{"compound": "Ba3O2(O2)", "space_group": "#139", "method": "DFT-r2SCAN", "ρ_calc [g/cm^3]": 5.73, "decomposition energy (negative if stable) [meV/atom]": 33, "cohesive energy [eV/atom]": 4.94}
{"compound": "intermetallic Pd2CuIn", "space_group": "#139", "method": "DFT-r2SCAN", "width of the hyperbolic energy window [eV]": 0.00, "C* value in CIELAB colour space": 4, "CIELAB lightness": 80, "red–green coordinate a*": -1, "b*": 4, "plasma energy (minimum over polarisation directions) [eV]": 6.17}
{"compound": "yttrium osmium aluminum silicide (Y2Os3Al7Si2)", "space_group": "#63", "method": "a learned potential, quasi-harmonic to first order, on a structure that the potential relaxed and DFT didn't", "α_L (directional avg., 300 K, ML potential) [×10⁻⁶ K⁻¹]": 8.8, "average coefficient of linear thermal expansion between 300 and 1000 K from a machine-learned interatomic potential [×10⁻⁶ K⁻¹]": 9.5, "average Grüneisen parameter at 300 K from a machine-learning potential": 1.64, "thermal pressure coefficient αK_T at 300 K (MLIP) [MPa/K]": 3.71, "α_a(300 K) from a machine-learned interatomic potential [×10⁻⁶ K⁻¹]": 8.5, "b-axis CTE at 300 K (ML potential) [×10⁻⁶ K⁻¹]": 10.8}
{"compound": "copper tin tungsten sulfide (Cu6SnWS8)", "space_group": "#216", "method": "DFT-r2SCAN", "average volume per atom [Å^3/atom]": 19.7}